Relaxed structures from a DFT study of interstitial O near the interface of Al2SiO5 on GaN(0001)

They can include metastable forms and reference structures, such as a clean host or a free molecule. Learned potentials proposed many of the starting structures, and made any amorphous part.

A periodic cell (Al30Ga75H4N75O77Si15), relaxed in r2SCAN:
276
Lattice="11.4785 0 0 -0.4415 11.47 0 0.5053 -0.5656 23.5528" pbc="T T T"
N 3.609 0.943 0.021
N 2.863 3.951 0.03
N 11.139 4.767 0.003
N 1.012 10.209 0.015
N 8.076 5.609 0.13
N 10.279 7.898 0.068
N 7.23 8.719 0.068
N 9.387 10.928 0.079
Ga 1.431 5.337 0.472
Ga 3.686 7.589 0.544
Ga 8.424 0.727 0.555
Ga 5.386 1.47 0.603
Ga 2.258 2.191 0.625
Ga 10.669 3.021 0.642
Ga 7.63 3.773 0.601
Ga 9.876 6.079 0.646
Ga 6.727 6.929 0.629
Ga 0.571 8.414 0.644
Ga 5.832 9.913 0.593
Ga 2.833 10.572 0.582
Ga 4.594 4.606 0.679
Ga 8.944 9.141 0.724
Ga -0.322 11.441 0.685
N 8.478 0.715 2.521
N 5.402 1.484 2.541
N 7.614 3.773 2.539
N 1.473 5.302 2.466
N 3.646 7.595 2.525
N 2.772 10.653 2.543
N 0.114 -0.049 2.604
N 2.307 2.231 2.558
N 10.702 3.001 2.579
N 4.545 4.542 2.596
N 9.848 6.081 2.588
N 6.746 6.86 2.585
N 0.578 8.371 2.573
N 8.965 9.143 2.641
N 5.848 9.919 2.56
Ga 6.728 0.212 3.21
Ga 3.641 0.958 3.203
Ga 0.549 1.735 3.234
Ga 8.931 2.492 3.191
Ga 5.858 3.26 3.206
Ga 2.765 4.025 3.18
Ga 11.181 4.795 3.167
Ga 8.066 5.571 3.189
Ga 4.977 6.345 3.195
Ga 1.903 7.078 3.177
Ga 10.292 7.861 3.231
Ga 7.174 8.644 3.211
Ga 4.089 9.377 3.187
Ga 1.018 10.153 3.22
Ga 9.375 10.935 3.23
N 8.945 2.494 5.133
N 5.856 3.261 5.142
N 2.761 4.017 5.127
N 11.172 4.786 5.116
N 8.067 5.554 5.135
N 4.968 6.326 5.136
N 1.887 7.085 5.126
N 4.085 9.386 5.142
N 6.74 0.215 5.156
N 3.644 0.968 5.151
N 0.562 1.726 5.174
N 10.288 7.865 5.168
N 7.178 8.631 5.157
N 1.006 10.158 5.163
N 9.389 10.928 5.168
Ga 11.595 -0.056 5.826
Ga 8.507 0.722 5.805
Ga 5.407 1.484 5.788
Ga 2.326 2.243 5.809
Ga 10.711 3.009 5.771
Ga 7.624 3.767 5.773
Ga 4.525 4.541 5.766
Ga 1.451 5.302 5.768
Ga 9.846 6.064 5.75
Ga 6.736 6.836 5.762
Ga 3.651 7.6 5.779
Ga 0.582 8.372 5.794
Ga 8.947 9.137 5.79
Ga 5.847 9.895 5.792
Ga 2.769 10.655 5.813
N 8.521 0.717 7.748
N 5.404 1.487 7.727
N 10.713 2.998 7.714
N 7.626 3.754 7.714
N 4.515 4.533 7.708
N 1.451 5.302 7.704
N 9.853 6.063 7.687
N 6.731 6.827 7.698
N 3.656 7.596 7.717
N 0.595 8.391 7.738
N 8.952 9.13 7.735
N 5.848 9.897 7.738
N 11.585 -0.065 7.784
N 2.322 2.234 7.768
N 2.767 10.655 7.769
Ga 6.742 0.222 8.345
Ga 11.172 4.778 8.329
Ga 8.073 5.557 8.288
Ga 10.303 7.854 8.319
Ga 7.18 8.606 8.348
Ga 3.662 0.959 8.408
Ga 0.54 1.727 8.388
Ga 8.961 2.501 8.387
Ga 5.844 3.277 8.352
Ga 2.759 4.038 8.383
Ga 4.965 6.31 8.357
Ga 1.898 7.081 8.362
Ga 4.086 9.363 8.402
Ga 9.371 10.896 8.43
Ga 1.011 10.166 8.45
N 8.09 5.563 10.204
N 10.338 7.846 10.241
N 6.747 0.243 10.268
N 0.521 1.718 10.344
N 5.84 3.292 10.289
N 2.733 4.039 10.342
N 11.173 4.761 10.259
N 4.962 6.289 10.292
N 1.896 7.072 10.283
N 7.174 8.589 10.282
N 4.089 9.344 10.348
N 3.673 0.959 10.375
N 8.972 2.51 10.353
N 9.333 10.882 10.413
N 1.006 10.201 10.452
Ga 9.86 6.072 10.783
Ga 5.456 1.496 10.922
Ga 2.299 2.237 10.876
Ga 7.615 3.817 10.856
Ga 6.733 6.796 10.852
Ga 0.601 8.352 10.916
Ga 5.869 9.896 10.875
Ga 11.523 -0.038 11.034
Ga 8.462 0.74 10.987
Ga 10.731 3.034 11.001
Ga 4.51 4.548 10.991
Ga 1.404 5.326 10.964
Ga 3.655 7.553 11.018
Ga 8.945 9.026 10.98
Ga 2.833 10.63 11.086
H 9.119 8.621 12.442
O 9.803 5.76 12.594
O 6.848 6.396 12.626
O 6.056 10.298 12.597
O 2.271 2.029 12.74
O 7.607 3.833 12.715
O 1.008 8.279 12.712
O 5.563 1.788 12.796
O 4.219 4.138 12.798
O 1.042 5.524 12.822
O 3.605 7.115 12.767
O 11.145 0.363 12.892
O 8.38 1.075 12.892
O 11.156 3.162 12.896
O 3.301 10.566 12.864
Al 8.249 5.445 13.427
Al 3.936 2.242 13.46
Al 7.173 2.293 13.501
Al 0.65 1.778 13.57
Al 10.995 4.844 13.578
Al 2.215 6.615 13.659
Al 9.57 0.078 13.819
O 8.225 9.97 13.966
Si 6.541 9.995 14.062
Al 6.351 6.98 14.248
Si 0.642 8.835 14.179
Si 4.255 4.75 14.372
Si 2.896 10.822 14.382
O 10.586 8.798 14.509
O 1.362 10.249 14.495
O 9.242 4.47 14.59
O 8.142 6.935 14.574
O 5.979 8.595 14.612
O 3.606 0.933 14.686
O 2.891 5.45 14.806
O 5.569 5.543 14.803
Al 8.922 8.501 14.834
O 4.211 3.194 14.941
O 1.408 7.592 15.016
O 6.623 -0.365 15.153
O 0.904 1.687 15.238
O 7.132 2.688 15.199
O 9.804 0.574 15.413
O 11.286 5.373 15.417
O 3.597 10.22 15.789
Si 9.801 4.804 16.059
Al 3.917 2.031 16.294
Al 0.628 6.662 16.344
O 8.605 9.055 16.408
Al 5.234 10.828 16.593
O 5.476 1.245 16.715
Si 6.773 2.242 16.657
Al 1.169 1.123 16.823
O 9.965 3.41 16.853
Al 9.465 0.73 17.023
O 9.266 5.966 16.991
O 0.778 10.679 17.058
O 2.879 0.926 17.232
O 4.039 3.551 17.334
O 11.358 7.972 17.253
Al 2.658 10.575 17.361
O 7.909 1.385 17.472
O 1.325 2.988 17.55
O 1.604 5.85 17.589
O 6.607 6.748 17.744
O 6.484 9.929 17.722
Al 2.497 4.271 17.837
Si 8.059 9.432 17.821
O 3.938 6.65 17.93
Si 0.418 9.316 17.926
O 11.001 1.192 18.026
Al 11.162 3.043 18.021
O 6.51 3.205 17.994
O 2.047 8.938 18.162
O 4.215 10.672 18.169
Al 8.27 6.602 18.286
O 8.858 10.859 18.257
Al 2.425 7.199 18.553
Si 5.332 6.871 18.683
Al 5.014 3.855 18.886
O 8.36 8.283 18.885
Al 7.173 1.871 19.191
O 11.144 9.895 19.211
Al 5.454 10.105 19.254
Al 10.622 -0.173 19.354
O 10.933 4.085 19.362
O 3.249 3.984 19.488
O 5.076 8.314 19.5
O 8.552 5.402 19.561
O 8.72 2.629 19.721
O 5.474 5.484 19.657
O 6.925 0.18 19.763
Si 9.409 4.146 19.931
O 5.684 2.58 20.241
O 1.959 6.917 20.171
O 10.57 0.784 20.9
Al 2.66 3.435 20.976
O 1.101 2.641 21.116
O 5.343 10.193 21.144
O 1.695 -0.354 21.228
O 11.198 5.962 21.347
O 9.345 7.74 21.328
O 2.964 9.057 21.345
O 7.967 10.143 21.293
O 6.393 7.505 21.429
Si 7.137 -0.325 21.457
Al 9.317 1.993 21.547
O 9.85 3.726 21.499
Al 5.774 5.835 21.523
O 4.11 6.638 21.498
Al 4.686 8.484 21.473
O 0.329 8.6 21.482
O 7.525 1.544 21.602
Al 11.627 4.307 21.642
O 6.838 4.373 21.591
O 1.968 4.871 21.637
Si 2.504 6.433 21.587
Al 0.761 1.014 21.687
Si 6.371 2.857 21.75
Al 7.852 8.406 21.714
Si 10.78 7.398 21.845
Si 1.551 9.619 21.789
O 3.872 3.083 22.194
H 4.108 0.356 22.553
H 9.861 10.294 22.613
H 8.572 5.027 22.665
N 7.148 -0.326 23.362
N 2.335 6.629 23.393
N 0.984 1.163 23.535
N 9.441 1.916 23.465
N 6.288 2.687 23.502
N 5.524 5.748 23.529
N 4.644 8.768 23.479

A periodic cell (Al30Ga75H4N75O77Si15, charge -2), relaxed in r2SCAN:
276
Lattice="11.4785 0 0 -0.4415 11.47 0 0.5053 -0.5656 23.5528" pbc="T T T"
N 0.445 1.714 0.009
N 11.123 4.763 0.006
N 0.98 10.194 0.027
N 3.564 0.945 0.069
N 8.024 5.594 0.105
N 10.253 7.881 0.084
N 7.207 8.695 0.1
N 9.364 10.914 0.11
Ga 4.458 4.542 0.543
Ga 1.407 5.315 0.539
Ga 3.645 7.579 0.533
Ga 8.397 0.718 0.566
Ga 5.352 1.487 0.592
Ga 2.244 2.292 0.583
Ga 10.636 3.02 0.626
Ga 7.527 3.758 0.554
Ga 9.838 6.045 0.615
Ga 6.67 6.898 0.619
Ga 0.551 8.396 0.645
Ga 5.808 9.905 0.6
Ga 2.802 10.586 0.578
Ga 8.923 9.124 0.736
Ga -0.339 11.44 0.693
N 8.452 0.709 2.538
N 7.577 3.77 2.526
N 4.492 4.531 2.541
N 1.41 5.329 2.541
N 3.605 7.597 2.534
N 0.085 -0.052 2.621
N 5.374 1.474 2.553
N 2.273 2.239 2.559
N 10.664 3.002 2.582
N 9.804 6.075 2.579
N 6.709 6.849 2.588
N 0.544 8.373 2.585
N 5.82 9.912 2.575
N 2.741 10.649 2.557
N 8.936 9.137 2.659
Ga 6.695 0.212 3.206
Ga 3.603 0.967 3.183
Ga 0.524 1.742 3.216
Ga 8.893 2.498 3.174
Ga 5.809 3.269 3.165
Ga 2.728 4.033 3.154
Ga 11.133 4.796 3.173
Ga 8.027 5.558 3.17
Ga 4.931 6.317 3.151
Ga 1.866 7.087 3.195
Ga 10.261 7.848 3.222
Ga 7.141 8.63 3.203
Ga 4.057 9.373 3.181
Ga 0.99 10.153 3.22
Ga 9.349 10.933 3.23
N 8.917 2.493 5.133
N 5.827 3.264 5.128
N 2.734 4.018 5.128
N 11.138 4.784 5.133
N 8.041 5.551 5.132
N 4.939 6.32 5.121
N 4.061 9.385 5.149
N 6.716 0.213 5.163
N 3.616 0.967 5.151
N 0.536 1.727 5.175
N 1.861 7.092 5.152
N 10.264 7.859 5.172
N 7.154 8.626 5.16
N 0.982 10.157 5.173
N 9.366 10.924 5.178
Ga 9.816 6.062 5.75
Ga 6.705 6.829 5.743
Ga 11.574 -0.053 5.821
Ga 8.484 0.722 5.796
Ga 5.38 1.488 5.77
Ga 2.302 2.246 5.797
Ga 10.684 3.005 5.765
Ga 7.594 3.765 5.756
Ga 4.497 4.539 5.751
Ga 1.425 5.3 5.759
Ga 3.633 7.596 5.773
Ga 0.556 8.374 5.799
Ga 8.924 9.131 5.783
Ga 5.824 9.893 5.784
Ga 2.746 10.656 5.807
N 8.507 0.715 7.748
N 5.386 1.488 7.722
N 10.698 2.995 7.717
N 7.609 3.753 7.709
N 4.498 4.532 7.705
N 1.434 5.3 7.707
N 9.837 6.063 7.694
N 6.713 6.823 7.69
N 3.643 7.595 7.721
N 0.577 8.394 7.749
N 8.937 9.126 7.737
N 5.833 9.894 7.737
N 11.573 -0.064 7.789
N 2.304 2.235 7.77
N 2.75 10.655 7.773
Ga 6.725 0.222 8.332
Ga 5.829 3.278 8.343
Ga 11.155 4.776 8.327
Ga 8.056 5.556 8.281
Ga 10.287 7.853 8.326
Ga 7.164 8.601 8.339
Ga 3.644 0.961 8.404
Ga 0.526 1.728 8.392
Ga 8.946 2.501 8.379
Ga 2.744 4.037 8.38
Ga 4.953 6.306 8.352
Ga 1.882 7.079 8.357
Ga 4.071 9.364 8.398
Ga 9.36 10.895 8.423
Ga 0.997 10.168 8.456
N 8.085 5.563 10.2
N 6.737 0.241 10.257
N 8.968 2.509 10.347
N 5.835 3.295 10.285
N 2.727 4.039 10.346
N 11.165 4.757 10.261
N 4.961 6.285 10.291
N 1.888 7.071 10.281
N 10.332 7.844 10.252
N 7.166 8.585 10.275
N 4.082 9.347 10.348
N 3.663 0.959 10.376
N 0.516 1.72 10.355
N 9.334 10.879 10.408
N 1.001 10.202 10.467
Ga 9.854 6.068 10.789
Ga 5.447 1.496 10.912
Ga 2.295 2.238 10.892
Ga 7.612 3.818 10.851
Ga 6.731 6.793 10.858
Ga 0.597 8.351 10.929
Ga 5.865 9.895 10.869
Ga 11.518 -0.036 11.05
Ga 8.46 0.731 10.967
Ga 10.724 3.033 11.013
Ga 4.505 4.547 10.998
Ga 1.396 5.325 10.964
Ga 3.651 7.553 11.005
Ga 8.934 9.027 10.98
Ga 2.83 10.632 11.103
H 9.094 8.639 12.446
O 9.813 5.756 12.6
O 6.873 6.402 12.632
O 6.096 10.294 12.585
O 7.634 3.83 12.708
O 1.036 8.275 12.721
O 5.571 1.787 12.778
O 2.28 2.043 12.758
O 4.233 4.136 12.806
O 1.044 5.526 12.821
O 3.615 7.117 12.75
O 11.156 0.369 12.914
O 8.401 1.055 12.856
O 11.162 3.165 12.909
O 3.319 10.58 12.877
Al 8.265 5.441 13.445
Al 3.958 2.252 13.483
Al 7.196 2.267 13.463
Al 0.662 1.787 13.602
Al 11.005 4.848 13.604
Al 2.228 6.617 13.647
Al 9.573 0.09 13.838
O 8.238 9.978 13.993
Si 6.55 10.005 14.066
Si 0.672 8.825 14.197
Al 6.378 6.993 14.259
Si 4.276 4.758 14.387
Si 2.92 10.841 14.404
O 10.609 8.799 14.491
O 1.39 10.243 14.506
O 9.282 4.5 14.619
O 8.165 6.949 14.58
O 5.989 8.604 14.602
O 3.618 0.954 14.693
O 2.903 5.453 14.784
O 5.588 5.56 14.792
Al 8.952 8.509 14.856
O 4.274 3.207 14.959
O 1.442 7.579 15.019
O 6.611 -0.337 15.126
O 7.263 2.592 15.132
O 0.904 1.709 15.273
O 9.772 0.611 15.427
O 11.335 5.368 15.444
O 3.627 10.251 15.805
Si 9.842 4.827 16.098
Al 3.95 2.092 16.354
Al 0.748 6.606 16.384
O 8.69 9.072 16.432
Si 6.798 2.436 16.626
Al 5.269 10.924 16.608
O 5.539 1.351 16.736
Al 1.197 1.152 16.866
O 10.014 3.436 16.895
Al 9.44 0.803 17.039
O 9.309 5.997 17.016
O 0.806 10.699 17.073
O 2.914 0.938 17.225
O 11.471 7.949 17.252
O 3.959 3.577 17.379
Al 2.698 10.6 17.389
O 7.903 1.543 17.523
O 6.514 3.71 17.525
O 1.335 2.934 17.676
O 1.674 5.799 17.676
O 6.656 6.868 17.694
O 6.503 9.933 17.666
O 3.976 6.84 17.839
Si 8.078 9.449 17.822
Si 0.456 9.324 17.931
O 10.992 1.194 18.038
Al 11.168 3.03 18.097
Al 2.502 4.179 18.137
O 2.084 8.989 18.206
O 4.263 10.733 18.177
Al 8.282 6.608 18.308
O 8.842 10.908 18.253
Si 5.363 6.957 18.62
Al 2.465 7.228 18.571
Al 5.16 3.909 18.77
O 8.394 8.309 18.897
O 11.114 9.881 19.183
Al 7.383 1.686 19.282
Al 5.49 10.108 19.252
Al 10.63 -0.163 19.36
O 11.006 4.103 19.427
O 5.118 8.36 19.511
O 8.581 5.373 19.569
O 5.496 5.592 19.574
O 7.067 0.011 19.737
O 8.866 2.588 19.727
O 3.42 3.921 19.679
O 6.029 2.644 19.788
Si 9.467 4.146 19.98
O 1.962 6.96 20.177
O 10.583 0.796 20.91
O 1.642 -0.383 21.23
O 1.278 2.619 21.206
O 5.334 10.22 21.17
O 9.319 7.625 21.35
Al 3.012 3.31 21.355
O 11.278 5.939 21.388
O 2.95 9.089 21.358
O 7.99 10.094 21.383
Si 7.158 -0.36 21.496
O 7.461 1.467 21.507
O 9.881 3.723 21.538
Al 5.717 5.846 21.48
O 4.089 6.674 21.49
O 6.38 7.505 21.45
Al 4.67 8.51 21.488
O 0.288 8.594 21.491
Al 9.29 1.994 21.571
O 4.467 2.29 21.59
Si 6.037 2.742 21.592
Al 0.286 4.259 21.614
O 6.543 4.286 21.552
O 2.054 4.838 21.568
Si 2.488 6.401 21.579
Al 0.786 1.027 21.703
Al 7.854 8.361 21.753
Si 1.521 9.607 21.799
Si 10.779 7.357 21.861
H 4.099 0.438 22.601
H 8.526 5.022 22.64
H 9.839 10.29 22.643
N 7.132 -0.341 23.396
N 2.302 6.615 23.393
N 9.394 1.905 23.471
N 6.271 2.662 23.477
N 3.191 3.471 23.508
N 5.472 5.745 23.536
N 4.616 8.77 23.498

A periodic cell (Al30Ga75H4N75O77Si15, charge +1, net moment 1 μB), relaxed in r2SCAN:
276
Lattice="11.4785 0 0 -0.4415 11.47 0 0.5053 -0.5656 23.5528" pbc="T T T"
N 3.575 0.906 0.043
N 10.314 7.821 0.029
N 7.23 8.632 0.04
N 0.998 10.101 0.03
N 0.452 1.661 0.053
N 2.676 3.942 0.079
N 8.071 5.55 0.067
N 9.385 10.863 0.067
N 4.973 6.271 0.348
N 1.86 7.064 0.26
Ga 8.459 0.715 0.502
Ga 5.367 1.486 0.514
Ga 7.548 3.729 0.548
Ga 10.661 3.006 0.621
Ga 9.886 6.004 0.608
Ga 6.776 6.857 0.646
Ga 5.854 9.858 0.587
Ga 2.793 10.554 0.62
Ga 2.224 2.167 0.695
Ga 4.455 4.443 0.658
Ga 1.39 5.212 0.71
Ga 3.666 7.606 0.708
Ga 8.958 9.066 0.698
Ga -0.326 11.372 0.704
Ga 0.512 8.383 0.794
N 8.466 0.678 2.479
N 5.388 1.439 2.488
N 7.585 3.736 2.512
N 5.837 9.88 2.542
N 2.282 2.185 2.618
N 10.677 2.981 2.574
N 4.49 4.483 2.606
N 1.418 5.271 2.641
N 9.823 6.036 2.569
N 6.731 6.811 2.6
N 3.624 7.571 2.646
N 8.942 9.09 2.622
N 2.747 10.609 2.574
N -0.348 11.374 2.626
N 0.529 8.35 2.698
Ga 6.714 0.187 3.183
Ga 3.635 0.921 3.211
Ga 0.511 1.697 3.247
Ga 8.904 2.461 3.17
Ga 5.833 3.214 3.186
Ga 2.732 3.975 3.25
Ga 11.121 4.755 3.24
Ga 8.05 5.513 3.193
Ga 4.958 6.276 3.222
Ga 7.156 8.601 3.22
Ga 4.08 9.363 3.239
Ga 9.349 10.888 3.222
Ga 1.86 7.055 3.28
Ga 10.242 7.808 3.276
Ga 0.993 10.132 3.288
N 6.717 0.174 5.137
N 8.919 2.455 5.124
N 5.832 3.221 5.134
N 8.045 5.516 5.144
N 3.627 0.924 5.163
N 0.529 1.688 5.191
N 2.738 3.977 5.188
N 11.132 4.751 5.176
N 4.949 6.28 5.163
N 1.863 7.055 5.213
N 10.253 7.819 5.209
N 7.153 8.59 5.165
N 4.069 9.354 5.18
N 0.986 10.125 5.22
N 9.362 10.88 5.168
Ga 11.563 -0.091 5.845
Ga 8.481 0.682 5.794
Ga 5.389 1.445 5.787
Ga 2.301 2.194 5.824
Ga 10.68 2.966 5.794
Ga 7.598 3.727 5.772
Ga 4.51 4.498 5.792
Ga 1.421 5.262 5.816
Ga 9.809 6.026 5.8
Ga 6.713 6.794 5.783
Ga 3.641 7.562 5.818
Ga 0.546 8.339 5.847
Ga 8.918 9.096 5.814
Ga 5.83 9.862 5.812
Ga 2.752 10.619 5.85
N 8.495 0.676 7.741
N 5.382 1.45 7.727
N 10.693 2.963 7.739
N 7.602 3.724 7.72
N 4.502 4.501 7.735
N 9.826 6.029 7.734
N 6.706 6.789 7.726
N 11.561 -0.105 7.803
N 2.299 2.19 7.783
N 1.429 5.266 7.754
N 3.644 7.559 7.757
N 0.564 8.351 7.794
N 8.926 9.084 7.759
N 5.823 9.857 7.759
N 2.747 10.608 7.803
Ga 6.717 0.185 8.348
Ga 8.047 5.523 8.317
Ga 3.641 0.917 8.412
Ga 0.518 1.686 8.4
Ga 8.933 2.462 8.374
Ga 5.825 3.236 8.359
Ga 2.747 3.992 8.388
Ga 11.145 4.745 8.361
Ga 4.945 6.275 8.401
Ga 1.887 7.05 8.395
Ga 10.271 7.814 8.375
Ga 7.154 8.569 8.374
Ga 4.065 9.321 8.447
Ga 9.344 10.856 8.43
Ga 0.988 10.131 8.482
N 8.07 5.537 10.239
N 6.714 0.208 10.269
N 8.946 2.474 10.331
N 5.819 3.251 10.299
N 2.735 3.99 10.35
N 11.159 4.736 10.305
N 1.898 7.043 10.324
N 10.31 7.799 10.311
N 7.143 8.554 10.308
N 3.644 0.913 10.371
N 0.503 1.676 10.36
N 4.94 6.254 10.353
N 4.06 9.294 10.405
N 9.308 10.835 10.402
N 0.984 10.162 10.494
Ga 7.599 3.781 10.848
Ga 5.411 1.453 10.923
Ga 2.289 2.192 10.875
Ga 1.426 5.285 10.935
Ga 9.829 6.025 10.852
Ga 6.716 6.766 10.896
Ga 0.587 8.312 10.944
Ga 5.845 9.868 10.897
Ga 11.483 -0.084 11.041
Ga 8.445 0.695 10.953
Ga 10.695 2.987 10.971
Ga 4.502 4.497 11.005
Ga 8.909 9.001 11.014
Ga 3.64 7.507 11.113
Ga 2.814 10.604 11.122
H 9.017 8.621 12.489
O 5.991 10.302 12.612
O 2.259 2.043 12.743
O 7.576 3.817 12.696
O 9.785 5.644 12.694
O 6.834 6.399 12.683
O 8.362 1.058 12.814
O 5.478 1.794 12.786
O 1.158 5.457 12.823
O 1.01 8.204 12.752
O 11.087 0.341 12.885
O 11.112 3.127 12.876
O 4.173 4.154 12.854
O 3.573 7.056 12.893
O 3.31 10.66 12.898
Al 7.137 2.239 13.388
Al 0.621 1.736 13.488
Al 3.894 2.242 13.544
Al 11.137 4.805 13.463
Al 8.186 5.424 13.494
Al 2.122 6.659 13.742
Al 9.516 0.161 13.876
O 8.145 10.076 13.999
Si 6.462 10.059 14.093
Si 0.58 8.844 14.18
Al 6.371 7.049 14.294
Si 4.279 4.78 14.377
O 10.518 8.929 14.446
Si 2.886 10.871 14.419
O 1.383 10.211 14.463
O 8.154 7.043 14.595
O 5.948 8.646 14.661
O 3.508 0.988 14.771
O 5.524 5.631 14.831
Al 8.864 8.634 14.827
O 8.686 4.499 14.904
O 2.871 5.405 14.997
O 6.498 -0.292 15.149
O 0.808 1.605 15.14
O 7.206 2.333 15.06
O 4.171 3.256 15.052
O 1.149 7.532 15.057
O 11.161 5.215 15.232
O 9.707 0.724 15.463
O 3.581 10.31 15.845
Si 9.738 4.736 16.023
Al 0.082 6.734 16.387
O 8.657 9.2 16.417
Al 3.773 2.186 16.495
Si 6.733 2.405 16.535
Al 1.087 0.931 16.641
Al 5.223 11.032 16.647
Al 2.545 4.784 16.746
O 5.393 1.454 16.808
O 1.472 3.416 16.917
O 9.998 3.363 16.887
O 0.763 10.653 16.902
Al 9.466 1.273 17.023
O 9.746 6.094 16.968
O 6.544 3.867 17.124
O 2.736 1.003 17.325
O 1.507 6.128 17.273
O 4.029 6.836 17.357
O 11.198 8.148 17.354
Al 2.669 10.665 17.396
O 6.834 6.848 17.527
O 7.783 1.621 17.564
O 3.867 3.794 17.552
O 6.561 10.145 17.747
Al 11.527 3.215 17.802
Si 8.164 9.682 17.819
O 11.245 1.377 17.926
Si 0.407 9.436 17.933
Al 2.522 7.335 18.12
O 2.049 9.059 18.105
O 9.363 -0.306 18.225
Al 8.49 6.767 18.187
Si 5.4 7.021 18.205
O 4.235 10.795 18.212
Al 5.41 4.036 18.407
O 8.461 8.451 18.839
O 5.374 5.639 19.224
O 5.118 8.297 19.173
Al 5.464 10.06 19.21
O 11.247 10.159 19.198
Al 10.732 0.096 19.272
O 11.236 4.093 19.256
O 8.743 5.354 19.31
Al 7.451 1.813 19.4
O 9.086 2.586 19.504
O 6.104 2.931 19.612
Si 9.673 4.136 19.744
O 2.27 6.862 19.727
O 7.066 0.141 19.988
O 10.64 0.885 20.902
Al 5.74 5.976 20.928
Si 2.61 6.292 21.128
O 5.376 9.998 21.074
O 2.357 4.702 21.227
O 11.508 5.931 21.182
O 1.721 -0.404 21.326
O 7.56 2.084 21.348
O 1.361 2.567 21.305
O 9.378 7.372 21.326
O 6.397 7.52 21.312
O 2.968 9.062 21.267
O 8.053 9.917 21.337
O 4.533 2.464 21.421
O 10.014 3.808 21.36
O 0.253 8.614 21.371
Al 9.366 2.132 21.52
Al 0.393 4.241 21.503
O 4.177 6.599 21.503
Si 6.744 10.829 21.478
Si 6.107 2.947 21.55
O 6.346 4.554 21.616
Al 4.61 8.455 21.599
Al 0.801 0.969 21.748
Al 7.95 8.204 21.693
Al 3.004 3.163 21.785
Si 10.899 7.275 21.788
Si 1.535 9.535 21.784
O 1.925 6.932 22.482
H 4.029 0.348 22.575
H 8.583 5.014 22.601
H 9.897 10.229 22.599
N 7.163 -0.332 23.256
N 9.429 1.921 23.42
N 6.266 2.698 23.441
N 11.695 4.181 23.481
N 4.627 8.735 23.518
